Computed values

Within r2SCAN on HSE06 geometries, an yttrium–oxygen divacancy in cubic yttrium sesquioxide in Ia-3 (charge 0, spin 1/2, on the Y site with 6 O at a mean 2.28 Å, about C1 symmetry, nucleus: O with 3 Y at 2.12 to 2.22 Å, 3.28 Å from the atom with the most spin) (remark: this charge is never the stable one; the sign means little, as η is near 1) is found to have a quadrupolar coupling constant χ of oxygen-17 of -1.82 MHz.
Within r2SCAN ΔSCF on r2SCAN+rVV10 geometries, a Mg atom (in C5H5Mg; bonded to 5 C, and to 3 O of the surface) of the adsorbed product of the step O-H* + MgCp2 → O-Mg(C5H5)* + CpH on OH-terminated β-Ga2O3(010) with 5.8 terminal and 5.8 bridging hydroxyls per nm² (adsorption density 0.73 nm⁻²) (remark: its lab check passed, but had no case like this; its calibration, in a metal, may not carry over; the product may have lower forms) is found to have a Mg 2p3/2 BE (vs. E_vac of the adsorbate-free surface, one-point calibration to experiment) of 55.28 eV.
the decomposition of surface-bound Rh(CH2CHCH2)3 to surface-bound Rh(CH2CHCH2)2(CH2CHCH) and H on Rh(111) with 5.1 coadsorbed O atoms per nm² (slab cell with a surface area of 1.57 nm²) was studied in rev-vdW-DF2 (remark: this method missed its lab check on clean surfaces' barriers; it binds differently on the clean surface), where its change in transition-state energy from the clean surface, with both energies relative to the gas equals 0.17 eV.
Within rev-vdW-DF2, the band of the O-H stretch of hydrogen-bonded OH bonded to two Hf (the higher in wavenumber of 2 such; one mode per cell) at the reacting site after the step O-H* + (O)2HfCl2* → (O)3HfCl* + HCl (earlier: HfCl4 binds at O-H and loses Cl as HCl, then the grafted group loses Cl as HCl to another O-H; one surface proton had also moved) on OH-terminated monoclinic HfO2(001) (7.6 bridging OH nm⁻²) (1.1 nm² per periodic cell) (remark: such values missed their lab check in r2SCAN+rVV10; the product may have lower forms) is found to have a harmonic frequency of 3323 cm⁻¹.
Within r2SCAN-D4/SMD//B3LYP-D4 with no outer waters, the aqueous conversion of [Sn(SO4)2]²⁻ (distorted pyramidal, with the ion at the apex, singlet, ligand bound by 4 sulfuryl O) to [Sn(SO4)2(H2O)]²⁻ (seesaw, singlet, ligand bound by 3 sulfuryl O) (balanced by liquid water; ligand, in any protonation state: sulfate) (remark: not checked against measurements) is found to have a standard ΔG at 25 °C of -1.6 kJ mol⁻¹.
A Zn atom (bonded to 4 O; 2.37 Å from the defect) at interstitial H (charge -1; as a hydroxyl; nearest metals Zn at 2.4 Å, Zn at 2.4 Å, In at 2.6 Å, In at 2.7 Å and Zn at 2.7 Å) in amorphous indium-zinc oxide (1:2 In:Zn) was studied in DFT (r2SCAN) (remark: such values missed their lab check; a learned potential made the glass; it may ionize in a larger cell; metals trap two of the electrons, and in HSE06 such forms are almost never as stable as charge +1; includes a lasting rearrangement of the glass), where its electric quadrupole interaction constant C_Q(⁶⁷Zn) equals 19.9 MHz and its EFG asymmetry parameter η equals 0.28.
The reaction Nb-O + HF → Nb-F + H-O of one molecule with one Nb-O bond in Nb2O5 (amorphous) (representative scissile bond of 2 Å, attacked Nb center 6-fold coordinated by O, departing O 2-fold by Nb with a bond angle of 163°) was studied in r2SCAN+rVV10 (remark: a learned potential made the glass; other bonds change too; the attacked bond doesn't fully break), where its zero-point energy correction to the transition-state energy relative to the free gas and the empty glass equals -0.02 eV and its zero-point energy correction to the reaction energy (relative to the free gas and the empty glass) equals 0.10 eV.
N on O's site in anatase TiO2 in I41/amd (net spin 0 μB at charge +5 and 1 μB at charge +4) was studied in HISS + one-dimensional multiphonon theory with HSE06 coupling (remark: it has rearranged away from the named sites; one charge is never the lowest (negative U); an unsure charge correction; from an extrapolated curve; other routes probably dominate; such values missed their lab check badly, and real capture can be far faster), where its electron capture cross section by direct multiphonon emission at 300 K for the defect in charge state +5 equals 1.1e-14 cm².
Mo(CO)6 adsorbed on the Mo(321) surface precovered with 10.8 × 10^14 H atoms/cm² (slab cell with a surface area of 1.67 nm²) was studied in r2SCAN+rVV10//rev-vdW-DF2 (remark: the same calculation in rev-vdW-DF2 missed its lab check on clean surfaces; it may split as it lands), where its ΔE_ads (negative for stable adsorption) equals -4.16 eV.
Platinum substituting for gallium in zinc-blende gallium monophosphide in F-43m (lowest formation energy configuration for each q) was studied in DD-r2SCAN (remark: the spin is unsure; not checked against measurements), where its lowest principal elastic dipole moment at charge +1 and E_F = E_v (positive sign: defect expands the lattice) equals -4.5 eV, its elastic dipole tensor, middle principal component, q = +1, E_F at VBM, positive if the defect expands the lattice equals -4.5 eV and its largest elastic dipole eigenvalue at charge +1, Fermi energy at the valence-band maximum (positive if the lattice expands) equals 6.1 eV.
Within LAK on r2SCAN geometries, a Zn atom (bonded to 3 O; to 4 O without the defect; 1.85 Å from the defect) at an O vacancy (charge 0; the missing O was bonded to 1 In and 3 Zn; nearest metals In at 1.7 Å, Zn at 1.8 Å, Zn at 2.1 Å, Zn at 2.5 Å and In at 3.3 Å) in amorphous In-Zn oxide (In:Zn = 1:3) (remark: such values missed their lab check; a learned potential made the glass; it may ionize in a larger cell) is found to have an electric quadrupole interaction constant C_Q(⁶⁷Zn) of 16.8 MHz.
V_As near the interface of coherently strained In0.5Al0.5As on In0.5Ga0.5As(001) (5.1 Å deep in In0.5Al0.5As from interface 1, site coordinated by 2 Al and 2 In) was studied in hybrid DFT (HSE06) (remark: one site in one model; one charge is only metastable; the defect moves or rebonds away from this site; includes a wider rearrangement of the stack; not converged with the cell's size; this method missed its lab check), where its (-2/-3) charge transition level above the VBM of In0.5Ga0.5As equals 1.11 eV, its energy from the -2/-3 defect transition level up to the In0.5Ga0.5As CBM equals -0.59 eV, its (-2/-3) charge transition level above the VBM of In0.5Al0.5As equals 1.33 eV and its energy from the -2/-3 defect transition level up to the In0.5Al0.5As CBM equals 0.01 eV.
PtCl2(CO)2 adsorbed on Si-terminated PtSi(011) (axes b < a < c) precovered with 3.8 CH3 per nm² (slab cell with a surface area of 1.58 nm²) was studied in rev-vdW-DF2 (remark: this method missed its lab check on clean surfaces; the layer rearranges into a higher form than its reference, and a lower one may exist; an adsorbed state may be short-lived; it may split as it lands), where its ΔE_ads (negative for stable adsorption) equals -0.61 eV.
A Ga atom (bonded to 5 O at 1.82 to 2.13 Å) in amorphous In-Ga oxide (In:Ga = 2:1) (defect-free, quenched sample 8) was studied in DFT (r2SCAN) (remark: such values missed their lab check; a learned potential made the glass), where its gallium-71 quadrupolar coupling C_Q equals -23.1 MHz and its EFG asymmetry parameter η equals 0.24.
A Zn atom (bonded to 4 O; 3.88 Å from the defect) at an O vacancy with one H 2.2 Å away (charge -1; as H on metal; the missing O was bonded to 2 Ga and 1 Zn; the metals nearest to the vacant site are Ga at 1.6 Å, Ga at 1.6 Å, Zn at 2.1 Å, Ga at 3.2 Å and Zn at 3.4 Å) in amorphous InGaZnO4 quenched at 3 K/ps was studied in HSE06 on r2SCAN geometries (remark: such values missed their lab check; a learned potential made the glass; metals trap two of the electrons, and in HSE06 such forms are almost never as stable as charge +1), where its electric quadrupole interaction constant C_Q(⁶⁷Zn) equals 36.0 MHz.
An N atom (in a molecule with no bond to the surface; bonded to C and Mo; one of 2 alike) of intact adsorbed Mo(NtBu)2(NMe2)2 on (101)-oriented α-cristobalite SiO2 with surface concentrations of 2.4 × 10¹⁴ OSi(CH3)3/cm² and 2.4 × 10¹⁴ OH/cm² (adsorption density 0.61 nm⁻²) was studied in PBEsol ΔSCF on r2SCAN+rVV10 geometries (remark: its lab check passed, but had no case like this; one of several forms of this termination), where its N 1s BE (vs. E_vac of the adsorbate-free surface, one-point calibration to experiment) equals 401.49 eV.